Si7C (P-43m), nitrogen atom occupying a silicon lattice site (NSi) (next to 1 C), 1 in 28; PBE+D3(BJ); density of states within about 0.4 eV of the Fermi level: 0.136 states/eV per atom
TaNb2N3 (P-6m2), phosphorus atom occupying a nitrogen lattice site (PN) (next to 6 Nb), 1 in 12; PBEsol; density of states within about 0.4 eV of the Fermi level: 0.126 states/eV per atom
WTaS3Se (P3m1), neutral sulfur-on-tantalum antisite (STa) (next to 6 S), 36-atom cell; r2SCAN+D3(BJ)-ATM+SOC; density of states within about 0.4 eV of the Fermi level: 0.259 states/eV per atom
NbWSi4 (C2/m), under -3% of biaxial strain in the (001) plane ({101} on the underlying tetragonal axes); MS2; density of states within about 0.4 eV of the Fermi level: 0.248 states/eV per atom
WVS2Se2 (P3m1), Nb substituting for W, 1 in 4; optB88-vdW; density of states within about 0.4 eV of the Fermi level: 0.437 states/eV per atom; spin polarisation near the Fermi level: -16.95 %; net spin moment of the cell: 3.105 μB; largest spin moment on one atom: 0.737 μB
TaWTe4 (P-6m2), neutral tungsten vacancy (VW), 24-atom cell; r2SCAN+rVV10; density of states within about 0.4 eV of the Fermi level: 0.613 states/eV per atom
V2InC (P63/mmc), chlorine atom occupying a carbon lattice site (Cl_{C}), under +1.5% of biaxial strain in the (0001) plane (on the ordered crystal's own axes), 25% Cl; PBEsol; density of states within about 0.4 eV of the Fermi level: 0.833 states/eV per atom; spin polarisation near the Fermi level: 9.53 %; net spin moment of the cell: 2.054 μB; largest spin moment on one atom: 0.837 μB
HfTaSe4, freestanding sheet; PBEsol (remark: doubtful); density of states within about 0.4 eV of the Fermi level: 0.396 states/eV per atom
PtCu3 (Pm-3m), Pb substituting for Pt, 25% Pb; LDA; density of states within about 0.4 eV of the Fermi level: 0.252 states/eV per atom
Nb2VCN2 (Amm2); AM05; density of states within about 0.4 eV of the Fermi level: 0.499 states/eV per atom
HfZr2Ti3N6 (Cm); r2SCAN+D3(BJ)-ATM; density of states within about 0.4 eV of the Fermi level: 0.378 states/eV per atom
IrPtAg2 (Pmm2); r²SCAN (remark: doubtful); density of states within about 0.4 eV of the Fermi level: 0.669 states/eV per atom
PtNiSi (Imm2), under +3% of biaxial strain in the (110) plane; PBEsol; density of states within about 0.4 eV of the Fermi level: 0.427 states/eV per atom
GaAl2 (P-3m1); rev-vdW-DF2 (remark: doubtful); density of states within about 0.4 eV of the Fermi level: 0.316 states/eV per atom
TiHfGe2Si2 (F222); PBEsol; density of states within about 0.4 eV of the Fermi level: 0.341 states/eV per atom
ScVS2Se2 (P3m1); rev-vdW-DF2; density of states within about 0.4 eV of the Fermi level: 0.491 states/eV per atom; spin polarisation near the Fermi level: -9.66 %; largest spin moment on one atom: 0.844 μB
Zr3PtS4Te4 (Pm), neutral sulfur vacancy (VS) (site 3 of 4), 24-atom cell; rev-vdW-DF2; density of states within about 0.4 eV of the Fermi level: 0.351 states/eV per atom
CoNiSi4 (R-3m), neutral cobalt-on-silicon antisite (CoSi) (10-fold site), 24-atom cell; LDA; density of states within about 0.4 eV of the Fermi level: 0.372 states/eV per atom; spin polarisation near the Fermi level: -3.23 %; net spin moment of the cell: 0.756 μB; largest spin moment on one atom: 0.536 μB
B4N3As (P3m1), carbon atom occupying a nitrogen lattice site (CN) (site 2 of 3), 8.33% C; r²SCAN; density of states within about 0.4 eV of the Fermi level: 0.032 states/eV per atom
LaCuSi (P63/mmc), germanium atom occupying a silicon lattice site (GeSi), 1 in 8; PBEsol; density of states within about 0.4 eV of the Fermi level: 0.596 states/eV per atom
YRu2Si2 (I4/mmm), cerium atom occupying an yttrium lattice site (CeY), 1 in 5; r2SCAN+SOC; density of states within about 0.4 eV of the Fermi level: 0.634 states/eV per atom
VCr2SeSTe4, neutral tellurium-on-chromium antisite (Te_{Cr}) (6-fold site) in a sheet, 27-atom cell; PBE (remark: not the ground state; doubtful); density of states within about 0.4 eV of the Fermi level: 0.499 states/eV per atom; spin polarisation near the Fermi level: -2.22 %; net spin moment of the cell: 6.12 μB; largest spin moment on one atom: 2.506 μB
thiospinel FeSc2S4; MS2 (remark: doubtful); density of states within about 0.4 eV of the Fermi level: 0.389 states/eV per atom; spin polarisation near the Fermi level: -98.07 %
Ru2RhNiAl4 (R-3m); PBEsol; density of states within about 0.4 eV of the Fermi level: 0.222 states/eV per atom
Hf2NbCN2 (P3m1), neutral C vacancy, 24-atom cell; PBEsol; density of states within about 0.4 eV of the Fermi level: 0.325 states/eV per atom
PtTe (R-3m), neutral platinum self-interstitial (Pt_{i}), 28-atom cell; PBE; density of states within about 0.4 eV of the Fermi level: 0.463 states/eV per atom
Ni2In3 (P-3m1), cadmium atom occupying an indium lattice site (CdIn) (11-fold site), 1 in 18; PBEsol; density of states within about 0.4 eV of the Fermi level: 0.361 states/eV per atom
Si6GeCSn4 (Pm); rSCAN (remark: doubtful); density of states within about 0.4 eV of the Fermi level: 0.165 states/eV per atom
Hf3InN4 (Pm-3m); LDA; density of states within about 0.4 eV of the Fermi level: 0.291 states/eV per atom
Zr8CN7 (Fm-3m); PBE; density of states within about 0.4 eV of the Fermi level: 0.319 states/eV per atom; energy of mixing from ZrN and ZrC in the Fm-3m structure: -14.74 meV/atom
TaNb2C3 (R32); r²SCAN; density of states within about 0.4 eV of the Fermi level: 0.712 states/eV per atom; shear modulus (Hill average): 110.3 GPa; Young's modulus (Hill average): 293.3 GPa; highest zone-centre vibration of the computed cell: 521.6 cm⁻¹; energy of mixing from NbC and TaC in the P-6m2 structure: -0.283 meV/atom
Si2CGe (P3m1), nitrogen atom occupying a carbon lattice site (NC) (site 1 of 2), 1 in 8; GFN1-xTB (tight binding); density of states within about 0.4 eV of the Fermi level: 0.146 states/eV per atom